Q: What does ωB97M-V//ωB97X-D3(BJ) give for the gas-phase ion-pair formation e⁻ + TiF4(PMe3) → TiF3(PMe3)⁺ + F⁻ + e⁻ (remark: not checked against measurements)?
A: The thermochemical threshold energy at 0 K is 8.53 eV.

Q: What does ωB97M-V//ωB97X-D3(BJ) give for the gas-phase dissociative ionization e⁻ + C6H5Br → Ph + Br⁺ + 2 e⁻ (parent molecule: bromobenzene)?
A: The thermochemical threshold energy at 0 K is 15.18 eV.

Q: What does r2SCAN-D4//ωB97X-D3(BJ) give for the gas-phase dissociative ionization e⁻ + Mo(iPrCp)H2 → Mo(iPrCp)H + H⁺ + 2 e⁻ (remark: not checked against measurements; a ground state's spin is unsure)?
A: The thermochemical threshold energy at 0 K is 16.43 eV.

Q: What does B2GP-PLYP-D3(BJ)//ωB97X-D3(BJ) give for the gas-phase dissociative electron attachment e⁻ + SiEt2Cl2 → SiEtCl2⁻ + C2H5 (remark: not checked against measurements)?
A: The thermochemical threshold energy at 0 K is 1.62 eV.

Q: What does B2GP-PLYP-D3(BJ)//ωB97X-D3(BJ) give for the dissociative attachment process e + TiFCl₃ → Cl⁻ + TiFCl₂ in the gas phase (remark: not checked against measurements)?
A: The thermochemical threshold energy at 0 K is 0.47 eV.

Q: What does PBE0-D3(BJ)//ωB97X-D3(BJ) give for the gas-phase ion-pair formation e⁻ + VO(OiPr)3 → V(OiPr)3⁺ + O⁻ + e⁻ (remark: not checked against measurements)?
A: The thermochemical threshold energy at 0 K is 10.83 eV.

Task: estimate the r2SCAN-D4//ωB97X-D3(BJ) result for the process SiF₃O(g) + e⁻ → SiF₃(g) + O⁺(g) + 2e⁻ (remark: not checked against measurements).
Answer: thermochemical threshold energy at 0 K 18.62 eV

Task: estimate the ωB97M-V//ωB97X-D3(BJ) result for the dissociative attachment process e + GeH₃F → F⁻ + GeH₃ in the gas phase (remark: not checked against measurements).
Answer: thermochemical threshold energy at 0 K 1.99 eV

Q: What does PBE0-D3(BJ)//ωB97X-D3(BJ) give for the gas-phase dissociative ionization e⁻ + 1-C4F8 → CF2CFCF2⁺ + CF3 + 2 e⁻ (parent molecule: octafluoro-1-butene)?
A: The thermochemical threshold energy at 0 K is 11.20 eV.

Task: estimate the CCSD(T)//ωB97X-D3(BJ) result for e + Co(CO)(NO)(OH₂) → CO + Co(NO)(OH₂)+ + 2e (dissociative ionization, gas phase) (remark: not checked against measurements; some of this molecule's thresholds have a large triples correction; a ground state's spin is unsure).
Answer: thermochemical threshold energy at 0 K 7.79 eV

Q: What does CCSD(T)//ωB97X-D3(BJ) give for the gas-phase dissociative ionization e⁻ + Bi(vinyl)3 → Bi(vinyl)2 + C2H3⁺ + 2 e⁻ (remark: not checked against measurements)?
A: The thermochemical threshold energy at 0 K is 11.03 eV.

Task: estimate the PBE0-D3(BJ)//ωB97X-D3(BJ) result for the gas-phase dissociative electron attachment e⁻ + IrMe → Ir⁻ + CH3 (remark: not checked against measurements).
Answer: thermochemical threshold energy at 0 K 1.35 eV